DFT results

ZrP2 in Pnma by DFT-LDA (remark: doubtful: the average over energy may be far from the value at the Fermi level itself, and can even change the other way) -> density of electronic states g(E) within roughly 0.4 eV on either side of the Fermi level 0.180 states/eV per atom